DFT-r2SCAN run on BaIn2Ga(010) slab in Amm2, thickness t = 7.6 Å finished: mean distance to the closest neighbouring atom = 3.056 Å, slab thickness d between the centres of the outermost atoms = 5.790 Å, minimum distance between any two atoms = 2.639 Å
DFT-HSE06 run on GaBN2(11-20) slab in P3m1, thickness t = 4.3 Å finished: mean distance to the closest neighbouring atom = 1.578 Å, slab thickness d between the centres of the outermost atoms = 3.098 Å, minimum distance between any two atoms = 1.421 Å
DFT-r2SCAN run on Ni6BSn2(111) slab in Fm-3m, thickness t = 17.4 Å finished: mean distance to the closest neighbouring atom = 2.092 Å, slab thickness d between the centres of the outermost atoms = 15.76 Å, minimum distance between any two atoms = 1.902 Å
DFT-r2SCAN run on Si3C2Ge(100) slab in Pmn2_1, thickness t = 9.3 Å finished: mean distance to the closest neighbouring atom = 1.944 Å, slab thickness d between the centres of the outermost atoms = 9.631 Å, minimum distance between any two atoms = 1.781 Å
DFT-HSE06 run on strontium stannate (SrSnO3) in Cmcm, (110) facet, thickness t = 9.2 Å finished: mean distance to the closest neighbouring atom = 2.104 Å, slab thickness d between the centres of the outermost atoms = 8.528 Å, minimum distance between any two atoms = 1.939 Å
DFT-r2SCAN run on Mg2Ag3In(11-20) slab in P-3m1, thickness t = 9.4 Å finished: mean distance to the closest neighbouring atom = 2.822 Å, slab thickness d between the centres of the outermost atoms = 7.614 Å, minimum distance between any two atoms = 2.774 Å
DFT-PBEsol run on ScHf5C6, (010) film, about 10 Å thick ({110} on the underlying cubic axes), with Ti for the outermost Hf finished: mean distance to the closest neighbouring atom = 2.170 Å, distance between the outermost atomic planes = 7.961 Å, distance from a substituted site to the nearest host atom in the film = 2.054 Å
DFT-r2SCAN run on Ga4NP2As(11-20) slab in P3m1, thickness t = 5.6 Å finished: mean distance to the closest neighbouring atom = 2.174 Å, slab thickness d between the centres of the outermost atoms = 4.512 Å, minimum distance between any two atoms = 1.852 Å
DFT-r2SCAN run on Y3Rh2In(110) slab in P4/mmm, thickness t = 9.5 Å finished: mean distance to the closest neighbouring atom = 2.909 Å, slab thickness d between the centres of the outermost atoms = 7.492 Å, minimum distance between any two atoms = 2.730 Å
HSE06+D3 run on indium monosulfide (InS) in R-3m, sheet, number of layers: 3 finished: mean distance to the closest neighbouring atom = 2.518 Å, distance between the outermost atomic planes = 21.80 Å, average spacing between neighboring layers = 8.349 Å
DFT-HSE06 run on alpha-magnesium sesquicarbide(100) slab, thickness t = 10.5 Å finished: mean distance to the closest neighbouring atom = 1.648 Å, slab thickness d between the centres of the outermost atoms = 9.763 Å, minimum distance between any two atoms = 1.283 Å
DFT-HSE06 run on Ga2S2Te(010) slab in Cc, thickness t = 10.4 Å finished: mean distance to the closest neighbouring atom = 2.299 Å, slab thickness d between the centres of the outermost atoms = 9.536 Å, minimum distance between any two atoms = 2.068 Å